{"compound": "YSc3As4", "space_group": "Cmmm", "method": "DFT-r2SCAN", "unscreened intraband plasma energy [eV]": 2.33, "energy of the lowest plasmon mode [eV]": 0.60, "transparency bandwidth above the plasmon resonance [eV]": 0.00, "αs (opaque sample) [%]": 59, "luminous transmittance of a 10 nm thick film [%]": 33, "width of the photon-energy range with hyperbolic dispersion [eV]": 0.00}
{"compound": "La3NiSn7", "space_group": "Amm2", "method": "DFT-r2SCAN", "shear modulus μ [GPa]": 35.2, "modulus of elasticity in tension [GPa]": 89.1, "Poisson ratio": 0.27, "density [g/cm3]": 7.36, "modulus of hydrostatic compression [GPa]": 62.9, "AU": 0.20}
{"compound": "YPtCuGe2", "space_group": "I-4m2", "method": "DFT-r2SCAN", "4d orbital population per Y atom (occupied states)": 2.1, "Y 4d-band center vs. EF (occupied states) [eV]": -2.67, "5d orbital population per Pt atom (occupied states)": 9.0, "Pt 5d-band center vs. EF (occupied states) [eV]": -3.91, "3d orbital population per Cu atom (occupied states)": 9.7, "Cu 3d-band center vs. EF (occupied states) [eV]": -3.32}
{"compound": "Na2TbTmSe4", "space_group": "P2/m", "method": "r2SCAN+rVV10", "E_f [eV/atom]": -1.99}
{"compound": "NaLiAlTi(PO4)3", "space_group": "C2", "method": "DFT-r2SCAN", "P–O nearest-neighbor distance [angstrom]": 1.50, "Al–O nearest-neighbor distance [angstrom]": 1.82, "Ti–O nearest-neighbor distance [angstrom]": 1.91, "Li–O nearest-neighbor distance [angstrom]": 1.96, "Na–O nearest-neighbor distance [angstrom]": 2.28}
{"compound": "C18H13BrO2S", "space_group": "P21", "method": "r2SCAN+rVV10", "VB1–VB2 splitting [eV]": 0.00}
{"compound": "Zr4TiZn", "space_group": "Cmmm", "method": "DFT-r2SCAN", "unscreened intraband plasma energy [eV]": 3.24, "lowest bare plasma energy over all polarisations [eV]": 3.18, "energy of the lowest plasmon mode [eV]": 15.81, "Q_LSP (−ε′/ε″) at 633 nm": 0.10, "αs (opaque sample) [%]": 39, "luminous transmittance of a 10 nm thick film [%]": 18}
{"compound": "C9H3BCl4F2N2", "space_group": "P-1", "method": "r2SCAN+rVV10", "formation energy relative to the convex hull [meV/atom]": 209, "cohesive energy [eV/atom]": 5.19, "density [g/cm3]": 1.96}